First-principles data

| crystal | space group | method | result |
|---|---|---|---|
| Hg₈Ag | I4/mmm | SCAN | density of states within about 0.2 eV of the Fermi level 0.287 states/eV per atom |
| HfTiAsP | P63mc | HSE06 hybrid DFT | density of states within about 0.2 eV of the Fermi level 0.209 states/eV per atom; shear modulus (Hill average) 90.41 GPa; Young's modulus (Hill average) 224.3 GPa; elastic constant C11 224.8 GPa; elastic constant C12 92.76 GPa; elastic constant C13 102.0 GPa |